DFT results

InNbO4 (P2/c), +4.5% shear strain between [100] and [010] | r2SCAN meta-GGA | computed band gap 3.77 eV
B2NP (No. 115), under 2 GPa | HSE06 hybrid DFT | computed band gap 1.29 eV
KCP (Cc) | HSE06 hybrid DFT | computed band gap 3.86 eV
wurtz-stannite Cu2ZnSiS4 | mTASK | computed band gap 2.70 eV [experiment: band gap = 3.04 eV (orthorhombic, wurtzite-derived)]